DFT results

[DFT (PBEsol)] wurtzite GaN alloyed with Mg and Ta at 8.33% and 4.17% of the cation sites, respectively, stress-free, one quasi-random Ga42Mg4Ta2N48 cell, single domain (remark: not checked against measurements): stress-form piezoelectric constant (e33) = 0.90 C m⁻², stress-form piezoelectric constant (e31) = -0.42 C m⁻², stress-form piezoelectric constant (e15) = -0.28 C m⁻², e31,f piezoelectric coefficient of a substrate-clamped film = -0.68 C m⁻²